First-principles data

We ran r2SCAN on InAs [F-43m] (in shear on (111) along [11-2], other stresses relaxed) and found that its length of the most stretched In–As bond at 38.5% shear strain is 2.721 Å and its length of the most stretched In–As bond at 42% shear strain is 2.731 Å.